DFT results

Within HSE06, Bi1 Ga1 In2 S6 (P21/m, no. 11) is found to have a calculated bandgap of 2.7 eV.